Simulation summary

| Crystal | Case | Theory | Remark | Result |
|---|---|---|---|---|
| Hf2Ga/Si(110) | - | DFT-r2SCAN | - | interfacial energy 0.09 J m⁻² |
| Bi/Si(100) | - | r²SCAN with HSE06 band edges | - | E_c − E_F at the interface 0.58 eV; E_F − E_v at the interface 0.54 eV |
| As_Ge or As_Si at the SiO2/Si0.5Ge0.5(001) interface | sheet concentration of 0.81×10¹⁴ atoms/cm² | DFT-r2SCAN | includes band bending; an idealized interface; this method failed its lab check | upward shift of the SiO2 band edges relative to those of Si0.5Ge0.5 caused by the dopant -0.45 eV |
| Sr0.5Ca0.5HfO3/SrHfO3 on BaTiO3(001) | - | a dielectric-dependent hybrid+SOC | this method failed a lab check: barrier for electrons | conduction band offset E_c(SrHfO3) − E_c(Sr0.5Ca0.5HfO3) -0.148 eV |
| Si2N2O(010)/YPtSb(100) heterojunction | - | r²SCAN+rVV10 with HSE06 band edges | - | valence band offset E_v(Si2N2O) − E_v(YPtSb) -3.02 eV; conduction band offset E_c(Si2N2O) − E_c(YPtSb) 2.99 eV |
| FeCo(110)/AlInAs2(100) [zincblende (110)] stack | - | r²SCAN+rVV10 with HSE06 band edges | this method failed a lab check: a barrier's change between two metals on one substrate | E_c − E_F at the interface 0.27 eV; E_F − E_v at the interface 1.13 eV |
| film of a-Dy0.6Ba0.4O1.3 on 4H-SiC | - | DFT-r2SCAN | a learned potential made the glass | volumetric mass density of the gate dielectric 6.763 g/cm3; relative permittivity of the insulating film at optical frequencies 3.646 |
| CuAlSe2(101)/ZnGeAs2(101) heterojunction, coincidence cell 2 | - | DFT-HSE06 | this method missed its lab check | valence band offset E_v(CuAlSe2) − E_v(ZnGeAs2) -1.16 eV; conduction band offset E_c(CuAlSe2) − E_c(ZnGeAs2) 0.10 eV |
| Co(0001) on baddeleyite-type ZrO2(001) | - | r²SCAN+rVV10 with HSE06 band edges | - | E_c − E_F at the interface 1.41 eV |
| crystalline Ru3Ti gate on a-Al2O3, with 7 O/nm² at the interface | - | DFT-r2SCAN | a learned potential made the glass; this method failed its lab check | effective work function 5.195 eV |
| film of TiC(100) on CoO(100) | - | r²SCAN+rVV10 | - | smallest cross-interface atomic separation 2.05 Å; interface dipole (ID) 0.90 eV |
| SrMg2As2(0001)/Na2S5(110) heterojunction | - | r²SCAN+rVV10 with HSE06 band edges | - | valence band offset E_v(SrMg2As2) − E_v(Na2S5) 1.40 eV; conduction band offset E_c(SrMg2As2) − E_c(Na2S5) 0.48 eV |